o-HfO₂ [Pca2₁, #29], Ta-for-Hf substitution complexed with a Sc-for-Hf substitution (Ta(Hf)–Sc(Hf)); PBE0 (remark: some electrons of Sc_Hf–Ta_Hf(-4) may be the host's own; some electrons of Ta_Hf(-3) may be the host's own); binding energy for (Sc(Hf)–Ta(Hf))⁴⁻ from Sc(Hf)¹⁻ + Ta(Hf)³⁻ (positive = bound): -0.31 eV